DFT results

| Crystal | Symmetry | Case | experiment | Functional | Net moment [μB/atom] |
|---|---|---|---|---|---|
| CaCoF6 | R-3m, #166 | - | - | PBEsol+SOC | 0.12 |
| PbMn2I6 | C2/m, #12 | - | - | optB88-vdW+U | 1.11 |
| tetragonal Fe2B | - | - | saturation moment per atom 1.27 μB (extrapolated to 0 K) | HSE06 | 1.78 |
| CsCl-type TiCo | - | +3% (110) biaxial strain | - | LDA | 0.00 |